DFT results

Compound; Symmetry; Case; Functional; Average volume per atom [Å³/atom]
Cu3GaN; Pm-3m; at 5 GPa; r2SCAN; 11.8